Compound & Symmetry & Theory & Density of states at the Fermi level [per eV per atom] \\
\hline
Hf2Fe2Al & Cmmm & DFT-r2SCAN & 0.57 \\
Ag₄LaPd & No. 216 & DFT-r2SCAN & 0.68 \\